r2SCAN shifted to the HSE06 gap gives Al4ThC4 [#87] a calculated blueshift of the absorption onset from the bandgap of 0.49 eV, an absorption threshold for vertical transitions at α = 10 μm⁻¹ of 1.91 eV, a direct optical absorption coefficient α at λ = 589 nm of 9.8 per μm and an ideal solar cell efficiency for a 0.5 μm thick absorber with direct absorption only of 7.3 %.